First-principles data

r2SCAN predicts that an In atom (bonded to 5 O; 3.69 Å from the defect) at an O vacancy (charge +2; the missing O was bonded to 1 In, 1 Ga and 2 Zn; nearest metals Ga at 1.9 Å, In at 2.1 Å, Zn at 2.5 Å, Zn at 2.5 Å and In at 3.7 Å) in a-InGaZnO₄ (cooling rate 3 K/ps) (remark: such values missed their lab check, which had only other elements; a learned potential made the glass) has a ¹¹⁵In quadrupolar coupling constant C_Q of 319 MHz and an asymmetry ηQ of the quadrupole coupling tensor of 0.76.